Task: estimate the r2SCAN+rVV10 result for the reaction Mg-O + HF → Mg-F + H-O of one molecule with one Mg-O bond in MgAl2O4 glass (at one 1.96 Å bond picked for a low transition state, with the attacked Mg bonded to 5 O, and the leaving O to 2 Al and 1 Mg at angles of 109° and 133° to the bond, with the molecule beside it, before it reacts) (remark: a learned potential made the glass; other bonds change too).
Answer: d(Mg–O) between the attacked and leaving atoms 1.98 Å, distance between the attacked Mg and the F of the molecule 3.50 Å, internuclear distance r from the transferred H to the F of the attacking molecule 1.03 Å and O···H distance (leaving atom to transferred atom) 2.74 Å